SrSn4Se5 [#71], -2% axial strain in the [010] direction by HISS → theoretical minimum direct energy gap 0.530 eV, strain energy E_s 4.915 meV per atom, uniaxial stress (tension positive) -2.925 GPa
SrCaSn2O6 [Imm2] by SevenNet-0+D3(BJ) (machine-learned potential) → frequency of the lowest Γ-point optical mode (negative values denote imaginary frequencies) -27.63 cm^-1
Pd2B [Pnnm], +2% uniaxial strain along [001], other dimensions held by r2SCAN (remark: without LO-TO splitting) → highest optical phonon frequency at Γ 549 cm^-1
B6P2AsSb3 [#156], (10-10) in-plane biaxial strain of -2.4% by HSE06 → theoretical VBM–CBM gap 0.26 eV
Rb2GeClBr3 [#71] by MACE-MPA-0 (machine-learned potential) (remark: without LO-TO splitting) → highest optical phonon frequency at Γ 117 cm^-1
TiIr3 [P63/mmc] by PBEsol → intrinsic resistivity at 300 K 36.1 μΩ cm
K2ThCu2S4 [#12], ε_biax = +1.5% in the (100) plane, all other strains zero by r2SCAN → strain energy E_s 3.040 meV per atom, half-trace of the in-plane stress tensor (compression negative) 1.341 GPa
CuNb2Sb3 [#115] by r2SCAN → frequency of the lowest Γ-point optical mode (negative values denote imaginary frequencies) 90.42 cm^-1
Ca3ZnN2O [P4/mmm] by r2SCAN → formation energy from the elements -1.55 eV per atom
TaVCN [Imm2] by PBEsol+DMFT → largest long-lived d-shell local moment in the paramagnetic state 0.270 μB, largest instantaneous d-shell moment m_inst 1.747 μB, quasiparticle mass enhancement 1.215
CsKAuP [#11] by r2SCAN → volume per atom 31.8 Å³ per atom
Pt2AgAu5 [#139] by r2SCAN → volume per atom 16.9 Å³ per atom
Tl2PbCl6 [#164] by r2SCAN → frequency of the lowest Γ-point optical mode (negative values denote imaginary frequencies) -28.94 cm^-1
TaPd [#129], ε_biax = +3% in the (001) plane, all other strains zero by EAM (force field) (remark: doubtful: it relaxed to a cell whose proportions differ from the given one's by over 8%) → strain energy E_s 31.45 meV per atom, half-trace of the in-plane stress tensor (compression negative) 9.304 GPa
Ta2PdRh3Al2 [I4mm] by SCAN+rVV10 → volume per atom 14.2 Å³ per atom
SnGe3Si6 [#44], (100) in-plane biaxial strain of +1.5% by r2SCAN → theoretical minimum direct energy gap 0.171 eV